DFT results

According to r2SCAN, Ru2AgGe (Amm2, No. 38) (remark: the magnetic order is undecided) has a largest atomic moment of 0.21 μB, a magnetisation of 0.00 T, a size of the spin polarisation at Fermi level of 2 % and a lead of parallel spins over the best other order of 2 meV per magnetic atom. At the r2SCAN level, HgMnS2 (C2/m) shows a shear modulus of 16 GPa and a Young's modulus of 42 GPa. At the r2SCAN+U level, YNiCoO4 (I-4m2) shows an energy of formation of -1.98 eV/atom. According to PBE0, Ni2FeSbO6 (R3, No. 146) has a theoretical band gap of 4.07 eV.